| Crystal | Symmetry | System | Functional | Remark | Result |
|---|---|---|---|---|---|
| SrGdO4 | Cm | - | PBEsol+SOC | doubtful: the cells may be in different spin or electronic states, so their differences needn't come from the stated change | density of states N(E) averaged over approximately EF ± 0.2 eV 0.513 states/eV per atom |
| ordered Si0.5Ge0.5 | P6_3/mmc | - | WC | - | density of states N(E) averaged over approximately EF ± 0.2 eV 0.370 states/eV per atom; mean Fermi velocity ⟨vF⟩ 11.01 10⁵ m/s; relative energy vs. the sphalerite-type polymorph 269.7 meV per atom |
| η-AuSn4 | Ccce | biaxially strained by +0.8% in the (010) plane | HSE06 | - | density of states N(E) averaged over approximately EF ± 0.2 eV 0.394 states/eV per atom; energy relative to the unstrained structure 0.459 meV per atom; average in-plane stress (σxx + σyy)/2 (tensile > 0) 0.573 GPa |
| Pd6GeSi2 | P-6 | - | rSCAN | - | density of states N(E) averaged over approximately EF ± 0.2 eV 0.205 states/eV per atom |
| Lu2RuNi3 | R-3m | -1.2% biaxial strain in the (10-10) plane | WC | - | density of states N(E) averaged over approximately EF ± 0.2 eV 0.913 states/eV per atom; energy relative to the unstrained structure 2.976 meV per atom; average in-plane stress (σxx + σyy)/2 (tensile > 0) -3.054 GPa |
| HfTiMoPd | P4mm | - | r2SCAN | - | density of states N(E) averaged over approximately EF ± 0.2 eV 0.636 states/eV per atom; mean Fermi velocity ⟨vF⟩ 3.916 10⁵ m/s |
| EuPd2Pt2Ag | Imm2 | - | HSE06 | - | density of states N(E) averaged over approximately EF ± 0.2 eV 0.461 states/eV per atom; spin polarization near the Fermi level 15.93 %; highest spin moment of any atom 6.894 μ_B |
| Sr2IrPtIn4 | Amm2 | lattice fixed to that of Sr2CoIrIn4 | vdW-DF2 | - | density of states N(E) averaged over approximately EF ± 0.2 eV 0.548 states/eV per atom |
| Ba3AlO | Pm-3m | lattice fixed to that of Ca3AlO | LAK | - | density of states N(E) averaged over approximately EF ± 0.2 eV 0.706 states/eV per atom |
| Pt2Mo-type VNi2 | Immm | - | HSE06 | - | density of states N(E) averaged over approximately EF ± 0.2 eV 0.601 states/eV per atom; mean Fermi velocity ⟨vF⟩ 5.011 10⁵ m/s |
| Ir2RhPt | Pmm2 | - | HSE06 | - | density of states N(E) averaged over approximately EF ± 0.2 eV 0.792 states/eV per atom; mean Fermi velocity ⟨vF⟩ 5.745 10⁵ m/s |
| Ta2Se | P4/nmm | -0.8% uniaxial strain along [110] | HSE06+D3(BJ) | - | density of states N(E) averaged over approximately EF ± 0.2 eV 0.398 states/eV per atom; energy relative to the unstrained structure 1.226 meV per atom; σ_uniaxial (tensile > 0) -2.890 GPa |
| LaMg2Ag4 | I4/mmm | - | vdW-DF2 | doubtful | density of states N(E) averaged over approximately EF ± 0.2 eV 0.605 states/eV per atom |
| Mo3B2 | P4/mbm | - | AM05 | - | density of states N(E) averaged over approximately EF ± 0.2 eV 0.482 states/eV per atom |
| BaCa2LaIr | P4/mmm | - | PBEsol | - | density of states N(E) averaged over approximately EF ± 0.2 eV 0.790 states/eV per atom; shear modulus (VRH average) 18.09 GPa; polycrystalline Young's modulus (Hill) 46.34 GPa; second-order elastic constant C11 60.47 GPa; second-order elastic constant C12 13.91 GPa; second-order elastic constant C13 19.23 GPa |
| LaGe2Al2 | I4/mmm | - | r2SCAN | - | density of states N(E) averaged over approximately EF ± 0.2 eV 0.368 states/eV per atom; orientationally averaged unscreened plasma frequency 4.935 eV; Drude ħω_p (ab-plane component) 4.098 eV; Drude plasma frequency for light polarized along c 6.284 eV; ρ0λ averaged over transport directions 15.03 10⁻¹⁶ Ω m²; product of resistivity and electron mean free path in the ab plane 20.52 10⁻¹⁶ Ω m² |
| CoPtSi4 | R-3m | - | WC | - | density of states N(E) averaged over approximately EF ± 0.2 eV 0.188 states/eV per atom |
| L10 VPt | - | +2% strain along the [001] axis, no transverse cell relaxation | r2SCAN | - | density of states N(E) averaged over approximately EF ± 0.2 eV 0.644 states/eV per atom; mean Fermi velocity ⟨vF⟩ 4.858 10⁵ m/s; energy relative to the unstrained structure 7.760 meV per atom; σ_uniaxial (tensile > 0) 8.657 GPa |
| MgScAuPt | P4mm | - | HSE06 | - | density of states N(E) averaged over approximately EF ± 0.2 eV 0.352 states/eV per atom; mean Fermi velocity ⟨vF⟩ 8.264 10⁵ m/s |
| Ni8Sn | I4/mmm | - | LDA | - | density of states N(E) averaged over approximately EF ± 0.2 eV 1.546 states/eV per atom; spin polarization near the Fermi level -36.04 %; highest spin moment of any atom 0.261 μ_B |
| BaAuZn2Si | I4mm | - | HSEsol+SOC | - | density of states N(E) averaged over approximately EF ± 0.2 eV 0.314 states/eV per atom |
| Ti2TaB6 | P6/mmm | - | LDA | - | density of states N(E) averaged over approximately EF ± 0.2 eV 0.211 states/eV per atom |
| TiMoVCrC2 | P4mm | - | LAK | - | density of states N(E) averaged over approximately EF ± 0.2 eV 0.406 states/eV per atom |
| Hf2LiGa | Fm-3m | - | HSE06 | - | density of states N(E) averaged over approximately EF ± 0.2 eV 0.408 states/eV per atom; mean Fermi velocity ⟨vF⟩ 4.230 10⁵ m/s |